Computed values

PBEsol run on TaNbSb2 in Imm2, (100) surface, 5.5 Å film finished: work function = 4.29 eV
LDA run on niobium disulphide (NbS2) in R-3m, rhombohedral, nanosheet, 1-layer slab finished: work function = 5.57 eV
LDA run on MnP-type PdSi in Pnma, (100) surface, 11.1 Å film finished: work function = 4.98 eV
PBEsol run on GeNiPdSi(110) surface in Pmm2, orthorhombic, d_slab = 7.1 Å finished: work function = 4.81 eV
PBEsol run on ZrTiN2 (zirconium titanium nitride) in P-6m2, hexagonal, (11-20) face, d_slab = 7.6 Å finished: work function = 3.65 eV
PBE run on TaMoSe4 (tantalum molybdenum selenide), nanosheet finished: work function = 5.40 eV
PBE run on vanadium dioxide(B) in C2/m, monoclinic, (100) face, d_slab = 5.7 Å finished: work function = 5.09 eV [experimental value: VO2 (P21/c): work function = 4.81 eV]
SCAN run on hcp metallic rhodium(10-11) surface in P63/mmc, hexagonal, d_slab = 12.3 Å finished: work function = 5.11 eV [experimental value: Rh (fcc, Fm-3m): work function = 4.75 eV (polycrystal)]
r2SCAN run on CoPdSi2 (cobalt palladium silicide) in P21, monoclinic, (001) face, d_slab = 13.8 Å finished: work function = 4.91 eV
revPBE run on platinum digermanide (PtGe2) in Pnnm, orthorhombic, (010) face, d_slab = 9.3 Å finished: work function = 4.44 eV
r2SCAN+rVV10 run on full-Heusler Co2SnZr(110) surface, d_slab = 6.6 Å (remark: doubtful) finished: work function = 4.13 eV
r2SCAN run on MoCrSi2 (molybdenum chromium silicide) in P21, monoclinic, (001) face, d_slab = 14.1 Å finished: work function = 3.99 eV